Co solute at the Σ13(431)[-111] symmetric tilt grain boundary of fcc Cu (Cu-site substitution, solute areal density 1.02 nm⁻²) was studied in PBEsol + Landauer transport (remark: the same calculation in r2SCAN missed its lab check on pure metals' clean boundaries; the functionals differ widely on the added resistance; what a magnetic solute adds depends strongly on the functional; may not be converged), where its specific resistance of the spin-up channel equals 0.303 fΩ m² and its specific resistance, ↓ spin channel only equals 0.736 fΩ m².